Q: What does r2SCAN meta-GGA give for cubic CoSi [P2_13] (B20 structure, (001)[110] shear, other stresses relaxed)?
A: The strain normal to the plane (at 21% shear strain) is 2.9 % and the strain normal to the plane (at 24.5% shear strain) is 4.0 %.

Task: estimate the HSE06 hybrid DFT result for a near-interfacial V_Si center in an Al2O3-on-Si(001) stack (1.8 Å into the Si from interface 2, the lower (001) face of Si against Al2O3, at a site bonded to 4 Si) (remark: one site in one model; one charge is only metastable; the defect moves or rebonds away from this site; includes a wider rearrangement of the stack; this method missed its lab check).
Answer: transition level above valence band of Si (+1/0) -0.80 eV, transition level below conduction band of Si (+1/0) 1.93 eV, transition level above valence band of amorphous Al2O3 (+1/0) 2.62 eV and transition level below conduction band of amorphous Al2O3 (+1/0) 2.82 eV

Task: estimate the r²SCAN+rVV10//rev-vdW-DF2 result for the reaction NiCp(NO)* → Ni(NO)* + (Cp)* on Si-terminated NiSi2(111) precovered with 7.8 Cl per nm² (slab area 1.15 × 10⁻¹⁴ cm² per cell) (remark: the same calculation in rev-vdW-DF2 missed its lab check on clean surfaces' barriers; the surface itself rearranges; the layer rearranges into a higher form than its reference, and a lower one may exist; any barrier to entering the layer is left out; only an estimate, as no saddle converged).
Answer: energy of the transition state relative to the gas-phase reactant 0.84 eV

Q: What does r2SCAN meta-GGA give for a Zn atom (bonded to 4 O at 1.93 to 2.10 Å) in amorphous Ga-Zn oxide (Ga:Zn = 1:2) (defect-free, quenched sample 5) (remark: such values missed their lab check; a learned potential made the glass)?
A: The quadrupole coupling C_Q of ⁶⁷Zn is 35.3 MHz and the field-gradient asymmetry η is 0.32.

Q: What does harmonic transition-state theory on rev-vdW-DF2 give for the reaction SiH2Cl2* → SiH2Cl* + Cl* on Si-terminated tetragonal WSi2(112) precovered with 14.5 Si per nm² (1.24 nm² cell) (remark: this method missed its lab check on clean surfaces' barriers; the surface itself rearranges; the layer rearranges into a lower form than its reference; the search may have missed a lower arrangement of the layer)?
A: The log10 of the backward rate constant in s⁻¹ (300 °C, per site at unit coverages) is -3.6 and the log10 of the reaction probability per collision from the gas (300 °C) is -3.8.

Task: estimate the r2SCAN meta-GGA result for a Zn atom (with a share of the trapped electrons; neighbours O at 1.92 and 2.07 Å; nearest metal Zn at 2.42 Å; 2.49 Å from the defect) at interstitial H (charge -1; as a hydroxyl; nearest metals Zn at 2.5 Å, Zn at 2.5 Å, Zn at 2.6 Å, Zn at 2.6 Å and Zn at 2.9 Å) in Ga-Zn-O in the amorphous phase (Ga:Zn at. ratio 1:5) (remark: a learned potential made the glass; it may ionize in a larger cell; metals trap two of the electrons, and in HSE06 such forms are almost never as stable as charge +1; includes a lasting rearrangement of the glass).
Answer: gain of s electrons in the atom's sphere (relative to the same atom without the defect) 0.14

Task: estimate the ωB97X-D3(BJ) result for the transition state of the gas-phase ligand exchange Pt(CH2CHCH2)2 + SiH3N(CH3)2 → Pt(CH2CHCH2)(N(CH3)2) + SiH3CH2CHCH2 (2-step reaction in the singlet state, step 1).
Answer: Pt-C distance (bond that the reaction breaks) 2.20 Å, Pt-C Mayer bond order (bond that the reaction breaks) 0.95, Si-N distance (bond that the reaction breaks) 1.95 Å, Si-N Mayer bond order (bond that the reaction breaks) 0.64, Pt-N distance (bond that the reaction forms) 2.13 Å and Pt-N Mayer bond order (bond that the reaction forms) 0.43

Task: estimate the r2SCAN meta-GGA result for a Zn atom (bonded to 4 O; 3.41 Å from the defect) at an O vacancy (charge 0; the missing O was bonded to 1 In and 3 Zn; nearest metals Zn at 1.5 Å, Zn at 1.7 Å, Zn at 1.8 Å, In at 2.8 Å and In at 2.9 Å) in In-Zn-O in the amorphous phase (In:Zn at. ratio 1:2) (remark: not checked against measurements; a learned potential made the glass; with the core hole its sign may differ).
Answer: initial-state Zn 1s binding-energy shift (relative to its element's mean in the defect-free film) -0.14 eV and initial-state Zn 1s binding-energy shift (relative to the same atom without the defect) 0.01 eV

Task: estimate the r²SCAN+rVV10 result for Pt(MeCp)Me3 adsorbed on θ-TaN(0001), with a full layer of NH in the places of the next N (adsorbed as the whole molecule, 1.12 per square nanometre) (remark: an idealized termination).
Answer: shortest nonbonded distance from adsorbate H to surface Ta 3.23 Å

Task: estimate the DD-PBE0 on HSE06 geometries result for a La_Zr-Nb_Zr pair in m-ZrO2 (charge +1, spin 1/2, about C1 symmetry, nucleus: La with 7 O at 2.31 to 2.43 Å, part of the defect, 4.39 Å from the atom with the most spin) (remark: a lower, rearranged state exists).
Answer: net spin on the atom (in its Voronoi cell) 0.023 electrons

Q: What does r2SCAN meta-GGA give for B diffusion along the Σ7 (321)[-111] symmetric tilt grain boundary in bcc Mo (remark: this method missed its lab check)?
A: The energy of the substitutional B above the most stable state of B there is 1.13 eV and the energy of the interstitial B above the most stable state of B there is 0.00 eV.

Task: estimate the PBE0-D3(BJ)/SMD//B3LYP-D4 result for acid hydrolysis of the Ge–N bond by aqueous H3O⁺ in the GeF3-NH2 cluster model of an oxidized germanium nitride surface (3 extra explicit H2O, [etchant] = 1 M, associative pathway) (remark: this method missed its lab check).
Answer: Gibbs energy of the reactant complex relative to the separated reactants (25 °C) 29.0 kJ/mol, Gibbs energy of the first transition state relative to the separated reactants (Ge-O forms, 25 °C) 33.1 kJ/mol, Gibbs energy of the first intermediate relative to the separated reactants (adduct, 25 °C) 13.4 kJ/mol, Gibbs energy of the second intermediate relative to the separated reactants (adduct, 25 °C) -24.0 kJ/mol, Gibbs energy of the third transition state relative to the separated reactants (Ge-O forms, 25 °C) -9.3 kJ/mol and Gibbs energy of the third intermediate relative to the separated reactants (adduct, 25 °C) -59.5 kJ/mol

Task: estimate the r2SCAN meta-GGA result for an In atom (bonded to 6 O; 2.99 Å from the defect) at interstitial H (charge +1; as a hydroxyl; nearest metals In at 2.7 Å, In at 2.7 Å, In at 2.8 Å, In at 2.9 Å and In at 3.0 Å) in In-Ga-O in the amorphous phase (In:Ga at. ratio 3:1) (remark: such values missed their lab check, which had only other elements; a learned potential made the glass; includes a lasting rearrangement of the glass).
Answer: quadrupole coupling C_Q of ¹¹⁵In 311 MHz and field-gradient asymmetry η 0.59

Task: estimate the PW6B95-D3(BJ)//ωB97X-D3(BJ) result for the reactant complex of the gas-phase reaction Ru(C2H5)Cp(CO)2 + C6H5OH → Ru(OC6H5)Cp(CO)2 + C2H6 (singlet; second reactant: a molecular model of a phenolic hydroxyl; surface modeled: an oxidised carbon mask, or a resist) (remark: not checked against measurements).
Answer: enthalpy at 298 K relative to the separated reactants -25.4 kJ/mol

Q: What does HSE06 hybrid DFT give for a Ge_Al-Hf_Al pair in wurtzite AlN [P6_3mc] (-1 charge state, S = 1/2, symmetry close to Cs)?
A: The net spin on all the Al atoms is 0.18 electrons, the net spin on all the Ge atoms is 0.17 electrons, the net spin on all the Hf atoms is 0.37 electrons and the net spin on all the N atoms is 0.29 electrons.

Q: What does RPBE//rev-vdW-DF2 give for Al(CH3)2Cl* → Al(CH3)2* + Cl* on Al/Co-terminated CoAl(110) with 6.6 Cl/nm² preadsorbed (slab area 0.91 × 10⁻¹⁴ cm² per cell) (remark: an adsorbed state may be short-lived; the program warned about an electronic state; the layer rearranges into a higher form than its reference, and a lower one may exist; no saddle, and the path may rise further; the reactant is unbound in this method, so this means little)?
A: The energy of the proposed path's top above the adsorbed reactant is 0.49 eV.

Task: estimate the rev-vdW-DF2 result for solid C4H14B2Cl6N2Si2 (SMILES C[Si](C)(Cl)[NH+]1[B-](Cl)(Cl)[NH+]([Si](C)(C)Cl)[B-]1(Cl)Cl) (molecular crystal, space group Pbca, Z = 4).
Answer: density 1.576 g/cm³, shortest lattice constant 8.783 Å, middle lattice constant 13.290 Å, longest lattice constant 13.747 Å and lowest optical phonon wavenumber at Γ 13 cm-1

Task: estimate the transition-state theory on rev-vdW-DF2//r²SCAN+rVV10 result for the etch step (*Ge)3GeBr + HF(g) → (*Ge)3GeF + HBr(g) (HF replacing Br) on Br-terminated Ge(111) with one Br per top-layer Ge atom (periodic surface cell, 1.25 nm² in area) (remark: r2SCAN+rVV10 missed its lab check on barriers; a higher saddle may lie on the way).
Answer: log10 of the rate of crossing the barrier in s⁻¹ (from the gas at 1 Torr, per free site, 25 °C) -15.7, log10 of the rate of crossing the barrier in s⁻¹ (from the gas at 1 Torr, per free site, 250 °C) -7.8, log10 of the rate of crossing the barrier in s⁻¹ (from the gas at 1 Torr, per free site, 600 °C) -3.5 and log10 of the rate constant of crossing the barrier in s⁻¹ (from the adsorbed state, 25 °C) -9.6

Task: estimate the r²SCAN+rVV10 result for a single Y adatom on Pd(111) (remark: this method missed its lab check on barriers; the slab's magnetism may be an artefact).
Answer: hopping diffusion barrier in the easiest direction 0.105 eV

Task: estimate the r²SCAN+rVV10 result for the ligand transfer F* + Al(C2H5)3 → C2H5* + AlF(C2H5)2, which hands C2H5 to a top Ga atom (originally bonded to 5 F) on GaF3(01-12) at its fivefold site (2.01 nm² cell).
Answer: Bader charge of the reacting F atom at the transition state -0.77 e, Bader charge of the reacting Al atom at the transition state 2.39 e and Bader charge of the reacting C atom at the transition state -0.80 e

Task: estimate the LAK on r²SCAN geometries result for an O atom (bonded to 2 In and 2 Zn; 2.83 Å from the defect) at an O vacancy with one H 3.8 Å away (charge -1; as H on metal; the missing O was bonded to 3 In and 1 Zn; the metals nearest to the vacant site are Zn at 1.8 Å, In at 1.8 Å, In at 2.2 Å, Zn at 2.9 Å and In at 3.2 Å) in In-Zn-O in the amorphous phase (In:Zn at. ratio 2:1) (remark: such values missed their lab check; a learned potential made the glass; it may ionize in a larger cell; metals trap two of the electrons, and in HSE06 such forms are almost never as stable as charge +1).
Answer: quadrupole coupling C_Q of ¹⁷O -3.08 MHz

Task: estimate the r²SCAN+rVV10 result for the reaction Si-O + H2S → Si-SH + H-O of one molecule with one Si-O bond in amorphous silicon oxycarbide with 9% C and no H (modelled as Si42C10O64) (at one 1.67 Å bond picked as typical, with the attacked Si bonded to 3 O and 1 C, and the leaving O to 2 Si at an angle of 131° to the bond, at the transition state) (remark: the glass is a bond-switching model; other bonds change too; the highest of 2 saddles).
Answer: distance from the attacked Si to the leaving O 2.05 Å, distance from the attacked Si to the molecule's S 2.94 Å, distance from the molecule's S to the transferred H 2.32 Å and distance from the leaving O to the transferred H 0.99 Å

Q: What does r²SCAN + T-matrix and Boltzmann transport give for the point defect H_N in beta-Si3N4 (H_N on the 2c site (3-fold axis), q = -2, relaxed to H_i beside V_N, phonon–carrier scattering neglected, 1e20 cm^-3, directional average) (remark: this method missed its lab check on dopants that give free carriers; the defect's scattering is probably a little low; this method makes the pure crystal's conductivity far too high)?
A: The lattice thermal conductivity at 200 K is 141 W/(m K), the lattice thermal conductivity at 400 K is 76.2 W/(m K) and the lattice thermal conductivity at 600 K is 53.9 W/(m K).

Task: estimate the r²SCAN+rVV10 result for a gain peak (mostly the antisymmetric C-H stretch of CH2 bonded to C and O) in the infrared difference spectrum (after less before, reacting groups only, field normal to the surface, 20 cm-1 line width) of the step O-HfCl3* + glycol → O-HfCl2(OCH2CH2OH)* + HCl (earlier: HfCl4 binds at O-H and loses Cl as HCl) on alpha-cristobalite SiO2 (101) surface carrying 4.9 × 10¹⁴ single silanols/cm² (computational cell 1.6 nm² in area) (remark: such values missed their lab check in r2SCAN+rVV10; the product may have lower forms).
Answer: harmonic wavenumber 3052 cm-1

Q: What does HSE06 on r²SCAN geometries give for an In atom (bonded to 6 O; to 5 O without the defect; 3.25 Å from the defect) at interstitial H (charge -1; as a hydroxyl; nearest metals Zn at 2.4 Å, In at 2.6 Å, In at 2.9 Å, In at 3.0 Å and In at 3.0 Å) in In-Zn-O in the amorphous phase (In:Zn at. ratio 5:1) (remark: such values missed their lab check, which had only other elements; a learned potential made the glass; the structure isn't a minimum in HSE06; it may ionize in a larger cell; metals trap two of the electrons, and in HSE06 such forms are almost never as stable as charge +1; includes a lasting rearrangement of the glass)?
A: The quadrupole coupling C_Q of ¹¹⁵In is 183 MHz.

Task: estimate the r²SCAN on HSE06 geometries result for an Al_Zr-Si_Hf pair in HfZrO4 [Pc] (polar orthorhombic phase, Hf and Zr in alternate (001) planes, charge 0, spin 1/2, about C1 symmetry, nucleus: Hf with 7 O at 2.09 to 2.25 Å, 3.66 Å from the atom with the most spin) (remark: a lower, rearranged state exists).
Answer: net spin on the atom (in its Voronoi cell) -0.001 electrons

Q: What does r2SCAN meta-GGA give for a Si vacancy with added H near the interface of nitrided SiO2 on 4H-SiC(11-20) (Δz = 2.2 Å into 4H-SiC from interface 1) (remark: one site in one model; the defect moves or rebonds away from this site; the passivant doesn't stay bonded at the defect; includes a wider rearrangement of the stack; its depth differs with its charge; not checked against measurements)?
A: The binding energy (positive if bound) relative to a free H atom (charge +2 before and after) is 2.46 eV.

Q: What does RPBE//rev-vdW-DF2 give for AlH3(N(CH3)3) adsorbed on Ru(0001) precovered with 1.3 hfac per nm² (1.59 nm² cell, hfac: hexafluoroacetylacetonate) (remark: the same calculation in rev-vdW-DF2 missed its lab check on clean surfaces; it may split as it lands)?
A: The adsorption energy (negative if bound) is -3.42 eV.

Q: What does LAK on r²SCAN geometries give for an O atom (bonded to 1 In and 3 Zn; 3.62 Å from the defect) at interstitial H (charge -1; as a hydroxyl; nearest metals Zn at 2.4 Å, Zn at 2.6 Å, Zn at 2.7 Å, Zn at 2.9 Å and Zn at 3.0 Å) in amorphous In-Zn oxide (In:Zn = 1:5) (remark: such values missed their lab check; a learned potential made the glass; it may ionize in a larger cell; metals trap two of the electrons, and in HSE06 such forms are almost never as stable as charge +1)?
A: The quadrupole coupling C_Q of ¹⁷O is 3.08 MHz.

Q: What does r²SCAN+rVV10 + harmonic transition-state theory on rescaled r²SCAN geometries and vibrations give for F migration by the interstitial mechanism in CoSi2 [Fm-3m] (under 1 bar of F2, as if the solution stayed dilute and no compound formed) (remark: not checked against measurements; reaching this path from the most stable site may cost more; beyond the dilute limit, so only a formal value)?
A: The log10 of the permeability in atoms/(m s) (100 °C) is 6.7, the log10 of the permeability in atoms/(m s) (400 °C) is 12.0 and the log10 of the permeability in atoms/(m s) (800 °C) is 14.5.

Q: What does HSE06 ΔSCF on r²SCAN geometries give for a Ga atom (neighbours O at 1.83, 1.88 and 1.91 Å; H at 1.52 Å; nearest metal Ga at 3.09 Å; 1.52 Å from the defect) at interstitial H (charge -1; as H on metal; nearest metals Ga at 1.5 Å, Ga at 2.8 Å, Ga at 3.0 Å, Ga at 3.3 Å and In at 3.4 Å) in In-Ga-O in the amorphous phase (In:Ga at. ratio 1:2) (remark: not checked against measurements; a learned potential made the glass; usually not the lowest form at this charge; without the cell's charged background, about 0.2 eV higher per unit of positive charge)?
A: The core-level Ga 2p binding-energy shift (relative to its element's mean in the defect-free film) is -0.43 eV.

Q: What does r²SCAN ΔSCF on r²SCAN+rVV10 geometries give for an F atom (in F5W; bonded to W; F-W 1.89 Å; one of 4 alike) of the adsorbed product of the step WF6 → WF5* + F* on bare GaAs(110) (coverage 0.74 per nm²) (remark: not checked against measurements; the product may have lower forms; less sure, as electrons probably drifted into a level that the hole pulls down)?
A: The core-level F 1s binding-energy shift (relative to F bonded to W in gaseous WF6) is -3.24 eV and the final-state (screening) part of the F 1s shift (relative to F bonded to W in gaseous WF6) is -2.65 eV.